First-principles data

At the r2SCAN+rVV10 level, a neutral Ga atom on Si's site in 2×1-reconstructed clean Si(001) surface at +3.0% biaxial in-plane strain (2.51 nm² surface cell) (remark: a bare dimer is flat rather than buckled in some state; on this stretched face a flat dimer may be lower; the reference has a trapped carrier, so it depends on that one's depth) shows an average Ga–host bond length for Ga in the sixth atomic layer of 2.41 angstrom.
According to r2SCAN on r2SCAN+rVV10 geometries, one N2 molecule in amorphous SnO2 (at one cell's lowest site, centred 1.36 Å from the nearest atom of the undisturbed glass, closest contact N to O 2.38 Å) (remark: not checked against measurements; a learned potential made the glass; bonds of the glass change; for the intact gas, which may also react with the glass) has an incorporation energy E_inc (free-gas reference, negative means bound) of 1.88 eV.
At the HSE06 on r2SCAN geometries level, an H atom (neighbours Zn at 1.55 Å (which has 2 O), Zn at 1.81 Å (4 O); nearest O at 2.56 and 2.56 Å) at an O vacancy holding two H (charge 0; as two H on metals; the missing O was bonded to 3 In and 1 Ga; nearest metals Ga at 1.9 Å, In at 2.3 Å, In at 2.4 Å, In at 2.8 Å and Zn at 3.3 Å) in low-density non-crystalline InGaZnO4 (mass density 5.53 g/cm³) (remark: such values missed their lab check, which had only other elements; a learned potential made the glass; includes a lasting rearrangement of the glass) shows a ²H quadrupole coupling constant C_Q of 0.078 MHz and a quadrupolar asymmetry of 0.28.
At the r2SCAN+rVV10 level, the band of the Si-O stretch of OH bonded to Si (2 modes per cell) at the reacting site before the step O-H* + MoO2Cl2 → O-MoO2Cl* + HCl on fully passivated Si(100)-2×1 with one OH on each dimer atom along one side of the row and one H on each along the other (cell area 1.2 nm²) shows a harmonic freq. (intensity-weighted avg.) of 818 cm⁻¹ and a harmonic frequency with H replaced by D of 827 cm⁻¹.
According to DD-PBE0 on r2SCAN geometries, a single Ir impurity atom in low-density glassy SiO2 (q = +2, midgap Fermi level, mean over the most stable site in each supercell) (remark: not checked against measurements; the glass is a bond-switching model) has a dissolution energy with respect to a free Ir atom of 0.04 eV.
According to RPBE on r2SCAN geometries, an extra Pd atom in amorphous Cu50Zr50 (relaxed from the largest voids, mean over sites) (remark: not checked against measurements; a learned potential made the glass; other atoms move most in some hops) has a solution energy at the saddle point of the lowest-barrier hop, relative to bulk Pd of -0.13 eV.
At the r²SCAN level, the H_{i}-V_{O} complex in HfZrO4 (Pc, No. 7) (O site, 2 Hf + 1 Zr neighbours at a mean 2.11 Å, net moment 0 μB at charge +3 and 1 μB at charge +2) (remark: one charge is never the lowest (negative U); the pair isn't bound at some charges; such energies were too low in their lab check) shows a vertical optical emission energy, conduction band to defect, charge +3 before capture of 0.48 eV and a vertical photoionization energy for electron emission from charge state +2 of 2.68 eV.
At the r²SCAN level, the point defect Cd_{Ti} in cubic SrTiO3 (remark: this charge state isn't settled) shows a net atomic charge of Cd from Bader analysis, defect charge state +1 of 1.41 e.